Simulation summary

Formula & Symmetry & System & Theory & Remark & Result \\
\hline
BaAg2ZrS4 & I222 & electrons & r2SCAN + SOC & The undoped crystal's own electrons and holes change the coefficient by 10 μV/K or more up to 10¹⁸ per cm³ at 900 K, and the second set's often at heavier doping and lower temperature too. Those values hang on the gap, and on giving electrons and holes the same relaxation time. r2SCAN usually makes a gap too narrow. HSE06 gives these bands a gap of 1.59 eV & S (900 K, doping 1e+18 cm⁻³) -655 μV K⁻¹; S (900 K, doping 1e+19 cm⁻³) -501 μV K⁻¹; S (900 K, doping 1e+20 cm⁻³) -308 μV K⁻¹; S (900 K, doping 1e+21 cm⁻³) -140 μV K⁻¹ \\
Bi2MnO8Ru & Cmmm & 300 K & r2SCAN+U & - & ω at 50% κph accumulation 66 cm-1; ω at 90% κph accumulation 183 cm-1 \\
ScNbO4 & I41/a & - & HSE & - & electronic part of the relative permittivity (εel) 4.79; RI 2.19; birefringence 0.107; below-bandgap Fresnel reflectance 0.139; high-frequency polarizability α∞ 8.74 Å³ per formula unit \\
GeNi8 & I4/mmm & - & r²SCAN & - & root-mean-square displacement of Ni along one axis at 298 K 0.067 Å; root-mean-square displacement of Ge along one axis at 298 K 0.069 Å \\
B16Co5 & Pmma & - & r²SCAN & - & root-mean-square displacement of Co along one axis at 0 K 0.036 Å; root-mean-square displacement of B along one axis at 0 K 0.053 Å \\
InMnS4Zn & Imma & 300 K & r²SCAN & - & phonon frequency at 50% of cumulative κ_lat (grain size 100 nm) 54 cm-1; phonon frequency at 90% of cumulative κ_lat (grain size 100 nm) 166 cm-1 \\
PS2Se2Y & P-1 & 300 K & r2SCAN+rVV10 & - & median vg of heat-carrying phonons along the κ_max direction 1.7 km/s; median relaxation time τ of the heat carriers in the direction of maximum thermal conductivity 14 ps \\
delta-O7Si2Y2 & Pnma & 300 K & r²SCAN & - & intragranular κ_lat along the a axis (grain size 100 nm) 3.2 W/(m K); κL along b in a single 100 nm grain 4.3 W/(m K); κL ∥ c (within one 100 nm grain) 3.9 W/(m K) \\